First-principles data

Compound & Space group & System & Method & Result \\
\hline
indium ejected from its site in the SiC lattice & - & - & VASP (LDA) & threshold energy for atomic displacement 33.6 eV; threshold electron energy for displacement 924 keV; activation energy Ea for return to the lattice site 0.00956 eV; pair relaxation volume ΔV_rel 16.8 Å^3 \\
Bi2Pd & I4/mmm & compare: structure & RPBE against the same structure & ΔE (RPBE) relative to the lower-lying structure in the trial report 52 meV per atom \\
Na8(O2)(PO4)2 & C2 & - & PBEsol & D_calc 2.49 g/cm³ \\
CeLa2O4S & R-3m & - & PBEsol, Reuss's bound at 300 K & PBEsol Reuss bulk modulus KR at 300 K 121 GPa \\